At the r2SCAN meta-GGA level, Mn2Co2IrPtAl2 (P-4m2) shows a bulk modulus B0 of 193 GPa.